SrPb5Te6 [P-31m] by vdW-DF3-opt1 (remark: doubtful: it includes the strain energy of another functional's geometry) => energy of mixing from SrTe and PbTe in the P63/mmc structure 1.199 meV/atom